PtSTe(11$\bar{2}$0) surface [P3m1], 5.8 Å film by DFT-LDA (remark: doubtful) => electronic DOS in a window of about ±0.2 eV centered on the Fermi energy 0.293 states/eV per atom
TiNbSi$_4$(110) surface [F222], 6.2 Å film by DFT (PBE) => electronic DOS in a window of about ±0.2 eV centered on the Fermi energy 0.602 states/eV per atom
HfTaSe$_4$ [P2/m] by optB86b-vdW => electronic DOS in a window of about ±0.2 eV centered on the Fermi energy 0.350 states/eV per atom
SeS (selenium monosulfide) [P4/mmm], (001)-oriented surface, 13.7 Å film by PW91 => electronic DOS in a window of about ±0.2 eV centered on the Fermi energy 0.419 states/eV per atom
ZrSnS$_2$Se$_2$ [P2/m] by DFT-LDA (remark: doubtful) => electronic DOS in a window of about ±0.2 eV centered on the Fermi energy 0.193 states/eV per atom
GeAs [I4mm], (100) surface, 16.8 Å film by r2SCAN meta-GGA (remark: doubtful) => electronic DOS in a window of about ±0.2 eV centered on the Fermi energy 0.337 states/eV per atom
1T-CrTe2 [P-3m1], sheet, 1 layer by rev-vdW-DF2 => electronic DOS in a window of about ±0.2 eV centered on the Fermi energy 0.631 states/eV per atom, degree of spin polarisation around E$_F$ 68.49 %, highest spin magnetic moment among all atomic sites 2.675 μ_B
PdNiGe$_2$(010) surface [Pmc2$_1$], 12.0 Å film by BLYP => electronic DOS in a window of about ±0.2 eV centered on the Fermi energy 0.465 states/eV per atom